DFT results

Task: estimate the HSE03 result for tetragonal Pt2 Rh1 Zn1 [#119].
Answer: theoretical band gap Eg 0.00 eV

Q: What does evGW@r2SCAN give for monoclinic Cs1 Li1 Mg1 S2 [#12]?
A: The theoretical band gap Eg is 5.62 eV.

Task: estimate the PBE0 result for Lu4N2O3 [C2/m].
Answer: theoretical band gap Eg 3.85 eV

Q: What does r2SCAN give for CuHg2GaTe2S2 [C2]?
A: The theoretical band gap Eg is 0.17 eV.

Q: What does r2SCAN0 give for trigonal ordered In₀.₅Ga₀.₅As [#156]?
A: The theoretical band gap Eg is 1.23 eV.
As measured, In0.5Ga0.5As (alloy) has a band gap of 0.8 eV (polycrystal, 100 K, direct, n = 5e16 to 2.5e18 cm-3, photoconductivity).

Task: estimate the HSE06+D3 result for monoclinic Cl2 Nb1 Se2 [#12].
Answer: theoretical band gap Eg 1.72 eV

Task: estimate the MVS result for BaIr2Co [R3m].
Answer: theoretical band gap Eg 0.00 eV

Task: estimate the PBEsol result for BaCaNi [P21/m] (+1% uniaxial strain along [100]).
Answer: theoretical band gap Eg 0.00 eV

Q: What does r2SCAN+D3(BJ)-ATM give for CsRb3Sr2Ca2As4 [Fmm2] (at 1.5 GPa)?
A: The theoretical band gap Eg is 1.72 eV.

Q: What does r2SCAN+SOC give for cubic Au1 Ni1 [#221]?
A: The theoretical band gap Eg is 0.00 eV.

Task: estimate the HISS result for trigonal Br6 Ti1 V1 [#162].
Answer: theoretical band gap Eg 1.84 eV

Q: What does WC give for monoclinic Pt1 Te5 [#10] ([010]–[100] shear strain: +3.38%)?
A: The theoretical band gap Eg is 0.00 eV.

Task: estimate the MS2 result for rhombohedral Cu1 Ga2 Sc1 [#166].
Answer: theoretical band gap Eg 0.00 eV

Q: What does LDA give for tetragonal Al1 B1 Co1 [#129]?
A: The theoretical band gap Eg is 0.00 eV.

Q: What does evGW@r2SCAN give for trigonal ordered ZnS₀.₂₅Se₀.₇₅ [#156]?
A: The theoretical band gap Eg is 3.09 eV.

Task: estimate the r2SCAN result for Mo2VN3 [Amm2].
Answer: theoretical band gap Eg 0.00 eV

Task: estimate the HSE06 result for cubic Ca3 F8 Pb1 [#221].
Answer: theoretical band gap Eg 6.47 eV

Q: What does HISS give for trigonal Mo1 Nb1 Ta4 [#156]?
A: The theoretical band gap Eg is 0.00 eV.

Q: What does DD-r2SCANH give for orthorhombic Cd4 Pb1 Se5 [#44]?
A: The theoretical band gap Eg is 2.17 eV.

Q: What does r2SCAN+D4 give for orthorhombic Al1 Br1 S1 [#31]?
A: The theoretical band gap Eg is 3.14 eV.

Task: estimate the PBEsol result for rhombohedral Cs2 O8 Pb1 Se2 [#166].
Answer: theoretical band gap Eg 3.44 eV

Q: What does HSE06 give for W2OF8 [C2/m] (remark: doubtful: the cells may be in different spin or electronic states, so their differences needn't come from the stated change)?
A: The theoretical band gap Eg is 1.06 eV.

Q: What does HISS give for rhombohedral Ca1 In2 O6 Sn1 [#146] ((10-10)-plane biaxial strain: +1.5%, cell clamped out of plane)?
A: The theoretical band gap Eg is 4.09 eV.

Task: estimate the GLLB-SC result for monoclinic As1 Hg1 I3 Zn2 [#6] ((010)-plane biaxial strain: +2.4%, cell clamped out of plane).
Answer: theoretical band gap Eg 1.41 eV